Calculated properties

Task: estimate the transition-state theory on RPBE//r2SCAN+rVV10 result for the reaction WF6 → WF5* + F* (dissociative adsorption) on bare HfO₂(1̄11) in the monoclinic phase (1.31 nm² surface cell) (remark: r2SCAN+rVV10 missed its lab check on barriers).
Answer: log k (base 10, s⁻¹) referenced to the adsorbed state, T = 100 °C 9.1, log k (base 10, s⁻¹) referenced to the adsorbed state, T = 200 °C 9.9, log k (base 10, s⁻¹) referenced to the adsorbed state, T = 300 °C 10.4 and log k (base 10, s⁻¹) referenced to the adsorbed state, T = 400 °C 10.7

Q: What does HSE06 on r2SCAN geometries give for an O atom (bonded to 3 Ga; 2.99 Å from the defect) at an O vacancy holding one H (charge +1; as H on metal; the missing O was bonded to 3 Ga; nearest metals Ga at 1.7 Å, Ga at 1.9 Å, Ga at 2.3 Å, Ga at 3.0 Å and Ga at 3.7 Å) in non-crystalline Ga₂O₃ (remark: such values missed their lab check; a learned potential made the glass)?
A: The ¹⁷O quadrupolar coupling constant C_Q is 6.50 MHz.

Task: estimate the DFT-HSE06 result for a pair made of Al at the B position and a N-on-B antisite defect (Al_B–N_B) in hexagonal BN (at the measured lattice, charge +1, spin 1/2, about C1 symmetry, nucleus: N with 1 N at 1.38 Å and 2 B at 1.46 to 1.48 Å, 1.38 Å from the atom with the most spin).
Answer: p-projected spin magnetization within the atom's PAW sphere 0.056 electrons

Q: What does DFT-HSE06 give for a pair made of Se at the As position and a vacant As site (Se_As–Va_As) in zinc blende GaAs (spin magnetic moments of 1 and 0 μB in charge states +1 and 0, respectively) (remark: one charge is never the lowest (negative U); from an extrapolated curve; such values missed their lab check)?
A: The E_rel (q = +1, from the q = 0 geometry) is 0.46 eV.

Task: estimate the HSE06 on r2SCAN geometries result for an O atom (bonded to 4 In; 3.15 Å from the defect) at interstitial H (charge -1; as H on metal; nearest metals In at 1.9 Å, In at 1.9 Å, In at 3.1 Å, In at 3.3 Å and Zn at 3.4 Å) in amorphous In-Zn oxide (In:Zn = 5:1) (remark: such values missed their lab check; a learned potential made the glass; usually not the lowest form at this charge).
Answer: ¹⁷O quadrupolar coupling constant C_Q -2.55 MHz

Task: estimate the transition-state theory with Eckart tunneling on ωB97M-V//ωB97X-D3(BJ) result for the gas-phase protolysis MoH(CH3O)Cp2 + CH3OH → Mo(CH3O)2Cp2 + H2 (remark: this method missed its lab check on rates).
Answer: common logarithm of the limiting high-pressure reaction probability per collision at 100 °C -31.9, common logarithm of the limiting high-pressure reaction probability per collision at 200 °C -26.2, common logarithm of the limiting high-pressure reaction probability per collision at 300 °C -22.4 and common logarithm of the limiting high-pressure reaction probability per collision at 400 °C -19.7

Q: What does r2SCAN+rVV10//rev-vdW-DF2 give for Al(CH₃)₃ on Cl-precovered Mo(110) (5.3 Cl/nm²) (surface cell area 1.12 nm²) (remark: the same calculation in rev-vdW-DF2 missed its lab check on clean surfaces; an adsorbed state may be short-lived)?
A: The adsorption energy (negative values indicate binding) is -1.50 eV and the adsorption energy difference from the bare surface (positive if weaker) is 0.67 eV.

Task: estimate the ωB97M-V//ωB97X-D3(BJ) result for the gas-phase dissociative electron attachment e⁻ + Ge(Me-amd)2 → Ge(Me-amd) + Me-amd⁻ (Me-amd: N,N'-dimethylacetamidinato) (remark: not checked against measurements).
Answer: thermochemical threshold Eth(0 K) 1.39 eV